DFT results

Calculations on CHCCHCHCCH adsorbed on W(110) with optB88-vdW//rev-vdW-DF2 (remark: the same calculation in rev-vdW-DF2 missed its lab check on binding energies) yield a ΔG of adsorption at 200 °C and a pressure of 10 Pa, harmonic adsorbate model of -6.64 eV, a ΔG of adsorption at 300 °C and a pressure of 10 Pa, harmonic adsorbate model of -6.30 eV and a ΔG of adsorption at 400 °C and a pressure of 10 Pa, harmonic adsorbate model of -5.96 eV. With r2SCAN+rVV10//rev-vdW-DF2, we obtain for SiCl3CH3 adsorbed on Ru(0001) (remark: the same calculation in rev-vdW-DF2 missed its lab check on binding energies) a ΔG of adsorption at 200 °C and a pressure of 10 Pa, harmonic adsorbate model of 0.34 eV, a ΔG of adsorption at 300 °C and a pressure of 10 Pa, harmonic adsorbate model of 0.59 eV and a ΔG of adsorption at 400 °C and a pressure of 10 Pa, harmonic adsorbate model of 0.82 eV. Calculations on atomic Cl adsorbed on Si/Ti-terminated C54-TiSi2(131) (axes a < b < c) with rev-vdW-DF2 (remark: this method missed its lab check on binding energies) yield a ΔG of adsorption at 200 °C and a pressure of 10 Pa, harmonic adsorbate model of -3.33 eV, a ΔG of adsorption at 300 °C and a pressure of 10 Pa, harmonic adsorbate model of -3.13 eV and a ΔG of adsorption at 400 °C and a pressure of 10 Pa, harmonic adsorbate model of -2.93 eV. With rev-vdW-DF2, we obtain for Si(CH3)3(N(C(CH3)(NCH3))(CH3)) adsorbed on Cu(111) (remark: this method missed its lab check on binding energies) a ΔG of adsorption at 200 °C and a pressure of 10 Pa, harmonic adsorbate model of 0.54 eV, a ΔG of adsorption at 300 °C and a pressure of 10 Pa, harmonic adsorbate model of 0.85 eV and a ΔG of adsorption at 400 °C and a pressure of 10 Pa, harmonic adsorbate model of 1.15 eV. With RPBE//rev-vdW-DF2, we obtain for CO(ads) on Si-terminated WSi2(112), tetragonal phase (remark: the same calculation in rev-vdW-DF2 missed its lab check on binding energies) a ΔG of adsorption at 200 °C and a pressure of 10 Pa, harmonic adsorbate model of 0.78 eV, a ΔG of adsorption at 300 °C and a pressure of 10 Pa, harmonic adsorbate model of 1.01 eV and a ΔG of adsorption at 400 °C and a pressure of 10 Pa, harmonic adsorbate model of 1.25 eV. With r2SCAN+rVV10//rev-vdW-DF2, we obtain for Rh(CH2CHCH2)3 adsorbed on the Rh (211) facet (remark: the same calculation in rev-vdW-DF2 missed its lab check on binding energies; some starts fell apart, so it may be short-lived; the slab's lower magnetic state isn't used) a ΔG of adsorption at 200 °C and a pressure of 10 Pa, harmonic adsorbate model of -3.71 eV, a ΔG of adsorption at 300 °C and a pressure of 10 Pa, harmonic adsorbate model of -3.43 eV and a ΔG of adsorption at 400 °C and a pressure of 10 Pa, harmonic adsorbate model of -3.14 eV. Calculations on Al(CH3)2Cl adsorbed on the Ni (111) facet with rev-vdW-DF2 (remark: this method missed its lab check on binding energies; a bond is so stretched that an adsorbate may be little more than its pieces; a pose with a barely broken bond is lower; some starts fell apart, so it may be short-lived) yield a ΔG of adsorption at 200 °C and a pressure of 10 Pa, harmonic adsorbate model of -0.22 eV, a ΔG of adsorption at 300 °C and a pressure of 10 Pa, harmonic adsorbate model of 0.04 eV and a ΔG of adsorption at 400 °C and a pressure of 10 Pa, harmonic adsorbate model of 0.30 eV. With optB88-vdW//rev-vdW-DF2, we obtain for Si(CH3)3(OH) adsorbed on Mo(110) (remark: the same calculation in rev-vdW-DF2 missed its lab check on binding energies) a ΔG of adsorption at 200 °C and a pressure of 10 Pa, harmonic adsorbate model of 0.16 eV, a ΔG of adsorption at 300 °C and a pressure of 10 Pa, harmonic adsorbate model of 0.41 eV and a ΔG of adsorption at 400 °C and a pressure of 10 Pa, harmonic adsorbate model of 0.66 eV. With optB88-vdW//rev-vdW-DF2, we obtain for IrF4 adsorbed on the Ir (111) facet (remark: the same calculation in rev-vdW-DF2 missed its lab check on binding energies) a ΔG of adsorption at 200 °C and a pressure of 10 Pa, harmonic adsorbate model of -1.43 eV, a ΔG of adsorption at 300 °C and a pressure of 10 Pa, harmonic adsorbate model of -1.17 eV and a ΔG of adsorption at 400 °C and a pressure of 10 Pa, harmonic adsorbate model of -0.90 eV. With rev-vdW-DF2, we obtain for NO adsorbed on the Al/Co termination of CoAl(110) (remark: this method missed its lab check on binding energies) a ΔG of adsorption at 200 °C and a pressure of 10 Pa, harmonic adsorbate model of -1.50 eV, a ΔG of adsorption at 300 °C and a pressure of 10 Pa, harmonic adsorbate model of -1.25 eV and a ΔG of adsorption at 400 °C and a pressure of 10 Pa, harmonic adsorbate model of -1.01 eV. Calculations on atomic I adsorbed on Mo/Si-terminated tetragonal MoSi2(110) with RPBE//rev-vdW-DF2 (remark: the same calculation in rev-vdW-DF2 missed its lab check on binding energies) yield a ΔG of adsorption at 200 °C and a pressure of 10 Pa, harmonic adsorbate model of -1.35 eV, a ΔG of adsorption at 300 °C and a pressure of 10 Pa, harmonic adsorbate model of -1.15 eV and a ΔG of adsorption at 400 °C and a pressure of 10 Pa, harmonic adsorbate model of -0.95 eV. With rev-vdW-DF2, we obtain for SiCl3CH3 adsorbed on Ru/Si-terminated CsCl-type RuSi(110) (remark: this method missed its lab check on binding energies) a ΔG of adsorption at 200 °C and a pressure of 10 Pa, harmonic adsorbate model of 0.74 eV, a ΔG of adsorption at 300 °C and a pressure of 10 Pa, harmonic adsorbate model of 0.98 eV and a ΔG of adsorption at 400 °C and a pressure of 10 Pa, harmonic adsorbate model of 1.21 eV. With rev-vdW-DF2, we obtain for CH2CCH2 adsorbed on Si-terminated IrSi(011) (axes b < a < c) (remark: this method missed its lab check on binding energies) a ΔG of adsorption at 200 °C and a pressure of 10 Pa, harmonic adsorbate model of -0.48 eV, a ΔG of adsorption at 300 °C and a pressure of 10 Pa, harmonic adsorbate model of -0.20 eV and a ΔG of adsorption at 400 °C and a pressure of 10 Pa, harmonic adsorbate model of 0.08 eV. With rev-vdW-DF2, we obtain for Al(CH3CH(CH2)CH3)2I on Al/Sc-terminated Al3Sc(111) (remark: this method missed its lab check on binding energies; an adsorbate has partly split; some starts fell apart, so it may be short-lived) a ΔG of adsorption at 200 °C and a pressure of 10 Pa, harmonic adsorbate model of -0.60 eV, a ΔG of adsorption at 300 °C and a pressure of 10 Pa, harmonic adsorbate model of -0.30 eV and a ΔG of adsorption at 400 °C and a pressure of 10 Pa, harmonic adsorbate model of 0.00 eV. Calculations on (CH3)2NNH2 adsorbed on the Hf/N termination of HfN(100) with optB88-vdW//rev-vdW-DF2 (remark: the same calculation in rev-vdW-DF2 missed its lab check on binding energies; the program warned about an electronic state) yield a ΔG of adsorption at 200 °C and a pressure of 10 Pa, harmonic adsorbate model of -0.16 eV, a ΔG of adsorption at 300 °C and a pressure of 10 Pa, harmonic adsorbate model of 0.11 eV and a ΔG of adsorption at 400 °C and a pressure of 10 Pa, harmonic adsorbate model of 0.38 eV. Calculations on CoCp(CO)2 adsorbed on Co/Si-terminated CoSi2(110) with optB88-vdW//rev-vdW-DF2 (remark: the same calculation in rev-vdW-DF2 missed its lab check on binding energies) yield a ΔG of adsorption at 200 °C and a pressure of 10 Pa, harmonic adsorbate model of -0.43 eV, a ΔG of adsorption at 300 °C and a pressure of 10 Pa, harmonic adsorbate model of -0.14 eV and a ΔG of adsorption at 400 °C and a pressure of 10 Pa, harmonic adsorbate model of 0.14 eV.